Computed values

[DFT-HSE06] β-gallium oxide, N interstitial (N_i), charge +1, spin 1, about Cs symmetry, nucleus: O with 3 Ga at 1.84 to 1.94 Å, 3.4 Å from the atom with the most spin, mean of 2 alike: isotropic ¹⁷O hyperfine coupling a = -3.92 MHz, axial ¹⁷O hyperfine coupling b (A∥ = a + 2b) = -1.38 MHz, quadrupole coupling eQVzz/h of ¹⁷O = 5.78 MHz, field-gradient asymmetry η = 0.42, net spin on the atom (in its Voronoi cell) = 0.014 electrons, net s spin on the atom (in its PAW sphere) = 0.001 electrons
[DD-PBE0 on HSE06 geometries] monoclinic HfO2 in P21/c, Fe on Hf's site, charge +1, spin 5/2, about C1 symmetry, nucleus: O with 1 Fe at 1.80 Å and 2 Hf at 2.15 to 2.19 Å, 1.8 Å from the atom with the most spin: isotropic ¹⁷O hyperfine coupling a = -6.26 MHz, axial ¹⁷O hyperfine coupling b (A∥ = a + 2b) = -4.26 MHz, quadrupole coupling eQVzz/h of ¹⁷O = -5.10 MHz, net spin on the atom (in its Voronoi cell) = 0.137 electrons
[DD-PBE0 on HSE06 geometries] IGZO in P2/m, Zn–Al complex (Zn_Ga–Al_Ga), Ga and Zn ordered in rows, charge 0, spin 1/2, about Cs symmetry, nucleus: O with 1 Al at 1.84 Å and 2 Zn at 2.09 to 2.10 Å, with the most spin: isotropic ¹⁷O hyperfine coupling a = -51.5 MHz, axial ¹⁷O hyperfine coupling b (A∥ = a + 2b) = -118 MHz, quadrupole coupling eQVzz/h of ¹⁷O = -12.4 MHz, net spin on the atom (in its Voronoi cell) = 0.765 electrons
[PBEsol on HSE06 geometries] beta-silicon nitride in P63/m, O–C complex (O_N–C_Si), charge 0, spin 1/2, on the N site with 3 Si at a mean 1.73 Å, about Cs symmetry, nucleus: O with 2 Si at 1.64 Å, part of the defect, 2.79 Å from the atom with the most spin: isotropic ¹⁷O hyperfine coupling a = 0.25 MHz, axial ¹⁷O hyperfine coupling b (A∥ = a + 2b) = -0.31 MHz, quadrupole coupling eQVzz/h of ¹⁷O = -5.33 MHz, net spin on the atom (in its Voronoi cell) = 0.002 electrons
[DFT-HSE06] monoclinic ZrO2 in P21/c, Fe on Zr's site, charge +2, spin 3, about C1 symmetry, nucleus: O with 1 Fe at 2.06 Å and 3 Zr at 2.12 to 2.24 Å, 2.06 Å from the atom with the most spin: isotropic ¹⁷O hyperfine coupling a = -11.4 MHz, axial ¹⁷O hyperfine coupling b (A∥ = a + 2b) = -2.85 MHz, quadrupole coupling eQVzz/h of ¹⁷O = -1.88 MHz, field-gradient asymmetry η = 0.27, net spin on the atom (in its Voronoi cell) = 0.118 electrons, net s spin on the atom (in its PAW sphere) = 0.009 electrons
[r²SCAN on HSE06 geometries] disilicon dinitride oxide in Cmc21, H–O complex (H_i–O_N), charge +1, spin 1/2, about C1 symmetry, nucleus: O with 3 Si at 1.77 to 1.80 Å, part of the defect, 2.9 Å from the atom with the most spin (remark: this charge is never the stable one; in a test radical the isotropic part was over 25% off the all-electron value): isotropic ¹⁷O hyperfine coupling a = 0.07 MHz, axial ¹⁷O hyperfine coupling b (A∥ = a + 2b) = -0.72 MHz
[DFT-HSE06] alpha-quartz silica in P3221, H–H complex (H_i–H_i), charge -1, spin 1/2, about C2 symmetry, nucleus: O with 2 Si at 1.58 to 1.73 Å, 2.23 Å from the atom with the most spin, mean of 2 alike (remark: this charge is never the stable one): isotropic ¹⁷O hyperfine coupling a = 2.83 MHz, axial ¹⁷O hyperfine coupling b (A∥ = a + 2b) = -5.35 MHz, quadrupole coupling eQVzz/h of ¹⁷O = -4.68 MHz, field-gradient asymmetry η = 0.59, net spin on the atom (in its Voronoi cell) = 0.025 electrons, net p spin on the atom (in its PAW sphere) = 0.019 electrons
[r²SCAN on HSE06 geometries] 4H-SiC in P63mc, O on C's site, 4H polytype, charge +1, spin 1/2, on the hexagonal site of C, about Cs symmetry, nucleus: O with 3 Si at 1.83 to 1.85 Å, part of the defect, 2.6 Å from the atom with the most spin (remark: in a test radical the isotropic part was over 25% off the all-electron value): isotropic ¹⁷O hyperfine coupling a = -197 MHz, axial ¹⁷O hyperfine coupling b (A∥ = a + 2b) = -8.60 MHz
[DD-PBE0 on HSE06 geometries] anatase (titanium dioxide), substitutional Fe on the Ti site (Fe_Ti), charge 0, spin 2, about D2d symmetry, nucleus: O with 3 Ti at 1.93 to 1.98 Å, 3.85 Å from the atom with the most spin, mean of 8 alike: isotropic ¹⁷O hyperfine coupling a = -0.12 MHz, axial ¹⁷O hyperfine coupling b (A∥ = a + 2b) = -0.23 MHz, quadrupole coupling eQVzz/h of ¹⁷O = -1.20 MHz, net spin on the atom (in its Voronoi cell) = 0.002 electrons
[PBEsol on HSE06 geometries] ordered Hf0.5Zr0.5O2 in Pc, oxygen divacancy (v_O–v_O), polar orthorhombic phase, Hf and Zr in alternate (001) planes, charge -1, spin 1/2, on the O site with 2 Hf and 2 Zr at a mean 2.19 Å and the O site with 2 Hf and 2 Zr at a mean 2.19 Å, about C1 symmetry, nucleus: O with 2 Zr at 2.02 to 2.19 Å and 1 Hf at 2.09 Å, 3.6 Å from the atom with the most spin (remark: this charge is never the stable one): isotropic ¹⁷O hyperfine coupling a = -7.71 MHz, axial ¹⁷O hyperfine coupling b (A∥ = a + 2b) = -1.69 MHz, quadrupole coupling eQVzz/h of ¹⁷O = 1.35 MHz, net spin on the atom (in its Voronoi cell) = 0.027 electrons
[DFT-HSE06] HfSiO4 in I41/amd, Al on Si's site, charge 0, spin 1/2, about Cs symmetry, nucleus: O with 1 Si at 1.63 Å and 2 Hf at 2.12 to 2.27 Å, 2.8 Å from the atom with the most spin, mean of 2 alike (remark: a lower, rearranged state exists): isotropic ¹⁷O hyperfine coupling a = -2.74 MHz, axial ¹⁷O hyperfine coupling b (A∥ = a + 2b) = -3.29 MHz, quadrupole coupling eQVzz/h of ¹⁷O = -2.65 MHz, field-gradient asymmetry η = 0.84, net spin on the atom (in its Voronoi cell) = 0.016 electrons, net p spin on the atom (in its PAW sphere) = 0.015 electrons
[r²SCAN on HSE06 geometries] alpha-alumina in R-3c, N interstitial (N_i), charge +1, spin 1, about C1 symmetry, nucleus: O with 1 N at 1.26 Å and 2 Al at 1.86 to 2.16 Å, 1.26 Å from the atom with the most spin (remark: a lower, rearranged state exists; the ground state is unsure; in a test radical the isotropic part was over 25% off the all-electron value): isotropic ¹⁷O hyperfine coupling a = -37.8 MHz, axial ¹⁷O hyperfine coupling b (A∥ = a + 2b) = 26.0 MHz
[r²SCAN on HSE06 geometries] zircon-type ZrSiO4, missing Si atom (v_Si), charge -3, spin 1/2, about Cs symmetry, nucleus: O with 2 Zr at 1.91 to 1.98 Å, 2.62 Å from the atom with the most spin (remark: this charge is never the stable one; in a test radical the isotropic part was over 25% off the all-electron value): isotropic ¹⁷O hyperfine coupling a = -7.51 MHz, axial ¹⁷O hyperfine coupling b (A∥ = a + 2b) = -3.81 MHz
[DFT-HSE06] cubic yttrium oxide, substitutional F on the O site (F_O), charge 0, spin 1/2, about C1 symmetry, nucleus: O with 4 Y at 2.22 to 2.29 Å, 2.22 Å from the atom with the most spin (remark: this charge is never the stable one): isotropic ¹⁷O hyperfine coupling a = -12.8 MHz, axial ¹⁷O hyperfine coupling b (A∥ = a + 2b) = -2.89 MHz, quadrupole coupling eQVzz/h of ¹⁷O = -0.96 MHz, field-gradient asymmetry η = 0.76, net spin on the atom (in its Voronoi cell) = 0.057 electrons, net s spin on the atom (in its PAW sphere) = 0.001 electrons
[DD-PBE0 on HSE06 geometries] wurtzite zinc oxide, vacancy–Si complex (v_Zn–Si_Zn), charge +2, spin 1, about Cs symmetry, nucleus: O with 3 Zn at 2.00 to 2.01 Å, with the most spin, mean of 2 alike: isotropic ¹⁷O hyperfine coupling a = -25.6 MHz, axial ¹⁷O hyperfine coupling b (A∥ = a + 2b) = -62.0 MHz, quadrupole coupling eQVzz/h of ¹⁷O = -13.1 MHz, net spin on the atom (in its Voronoi cell) = 0.847 electrons
[DD-PBE0 on HSE06 geometries] bixbyite indium oxide, substitutional S on the O site (S_O), charge +1, spin 1/2, about C1 symmetry, nucleus: O with 4 In at 2.13 to 2.26 Å, 3.12 Å from the atom with the most spin (remark: this charge is never the stable one): isotropic ¹⁷O hyperfine coupling a = -14.4 MHz, axial ¹⁷O hyperfine coupling b (A∥ = a + 2b) = -7.74 MHz, quadrupole coupling eQVzz/h of ¹⁷O = -2.06 MHz, net spin on the atom (in its Voronoi cell) = 0.045 electrons